Task: estimate the r²SCAN result for monoclinic BaSCNCl in P2₁/m.
Answer: Bader volume averaged over Ba sites 26.2 Å^3, Bader volume averaged over C sites 11.3 Å^3, Bader volume averaged over N sites 19.3 Å^3, Bader volume averaged over S sites 28.5 Å^3 and Bader volume averaged over Cl sites 32.1 Å^3

Q: What does r²SCAN+U give for monoclinic Co₂O₇C₂ in C2?
A: The Bader volume averaged over Co sites is 9.9 Å^3, the Bader volume averaged over C sites is 3.3 Å^3 and the Bader volume averaged over O sites is 16.3 Å^3.

Task: estimate the r²SCAN result for trigonal RuSrLiF₆ in P312.
Answer: Bader volume averaged over Li sites 3.0 Å^3, Bader volume averaged over Sr sites 17.6 Å^3, Bader volume averaged over Ru sites 12.3 Å^3 and Bader volume averaged over F sites 15.5 Å^3

Task: estimate the r²SCAN result for orthorhombic NpPbRbO₆ in Imma.
Answer: Bader volume averaged over Rb sites 31.7 Å^3, Bader volume averaged over Pb sites 14.2 Å^3, Bader volume averaged over Np sites 13.2 Å^3 and Bader volume averaged over O sites 17.0 Å^3

Task: estimate the r²SCAN result for cubic AlRhRuV in F-43m.
Answer: Bader volume averaged over V sites 9.2 Å^3, Bader volume averaged over Ru sites 19.6 Å^3, Bader volume averaged over Rh sites 19.4 Å^3 and Bader volume averaged over Al sites 5.3 Å^3

Q: What does r²SCAN give for tetragonal AlRh₅Ca₂P₂ in P4/mbm?
A: The Bader volume averaged over Ca sites is 11.6 Å^3, the Bader volume averaged over Rh sites is 19.3 Å^3, the Bader volume averaged over Al sites is 10.3 Å^3 and the Bader volume averaged over P sites is 13.1 Å^3.

Q: What does r²SCAN give for orthorhombic Au₅RhSc₆ in Cmmm?
A: The Bader volume averaged over Sc sites is 10.9 Å^3, the Bader volume averaged over Rh sites is 25.1 Å^3 and the Bader volume averaged over Au sites is 27.4 Å^3.

Q: What does r²SCAN+rVV10 give for C12H8N2O4S in C2/c?
A: The Bader volume averaged over C sites is 10.4 Å^3, the Bader volume averaged over H sites is 5.9 Å^3, the Bader volume averaged over O sites is 15.5 Å^3, the Bader volume averaged over N sites is 7.1 Å^3 and the Bader volume averaged over S sites is 25.0 Å^3.

Task: estimate the r²SCAN result for orthorhombic Am₃Si₄ in Immm.
Answer: Bader volume averaged over Am sites 23.1 Å^3 and Bader volume averaged over Si sites 20.9 Å^3

Q: What does r²SCAN give for tetragonal Sn₃Pt₁₂Fe in P4/mmm?
A: The Bader volume averaged over Fe sites is 9.6 Å^3, the Bader volume averaged over Pt sites is 17.0 Å^3 and the Bader volume averaged over Sn sites is 13.5 Å^3.

Q: What does r²SCAN give for Mg4ZnGa5 in P4/mmm?
A: The Bader volume averaged over Mg sites is 6.6 Å^3, the Bader volume averaged over Zn sites is 16.8 Å^3 and the Bader volume averaged over Ga sites is 27.9 Å^3.

Task: estimate the r²SCAN+rVV10 result for NaOH in P21/m.
Answer: Bader volume averaged over Na sites 8.2 Å^3, Bader volume averaged over O sites 18.3 Å^3 and Bader volume averaged over H sites 2.5 Å^3

Q: What does r²SCAN give for monoclinic Ti₁₀Cu₇S₂₀ in Cm?
A: The Bader volume averaged over Cu sites is 13.5 Å^3, the Bader volume averaged over Ti sites is 9.1 Å^3 and the Bader volume averaged over S sites is 23.0 Å^3.

Task: estimate the r²SCAN+U result for tetragonal Mg₆CuCaO₈ in P4/mmm.
Answer: Bader volume averaged over Ca sites 9.5 Å^3, Bader volume averaged over Cu sites 9.2 Å^3, Bader volume averaged over Mg sites 4.7 Å^3 and Bader volume averaged over O sites 14.1 Å^3

Q: What does r²SCAN give for Zr3TaSi2 in Fmm2?
A: The Bader volume averaged over Zr sites is 16.0 Å^3, the Bader volume averaged over Ta sites is 22.3 Å^3 and the Bader volume averaged over Si sites is 19.9 Å^3.

Task: estimate the r²SCAN+rVV10 result for monoclinic SnPuBr₅ in P2₁/m.
Answer: Bader volume averaged over Pu sites 21.0 Å^3, Bader volume averaged over Sn sites 23.5 Å^3 and Bader volume averaged over Br sites 35.3 Å^3